Simulation summary

compound, functional, remark, migration energy of the P–vacancy pair on Ir sites [eV]
P diffusion in bulk fcc Ir, r2SCAN, this method missed its lab check, 1.55